| compound | space group | case | theory | remark | Q (V_Ni mechanism, equilibrium, Ni-rich, from the most stable site) [eV] | activation energy for Ni-vacancy-mediated diffusion at equilibrium under Al-rich conditions, referenced to the most stable site [eV] |
|---|---|---|---|---|---|---|
| Al3 Ni2 | P-3m1 | Fe solute, element-rich limits at μi = μi(pure element) or where a vacancy formation energy reaches zero, other compounds neglected | PBEsol on r2SCAN geometries | the same calculation in r2SCAN missed its lab check; this route is in doubt | 5.01 | 3.21 |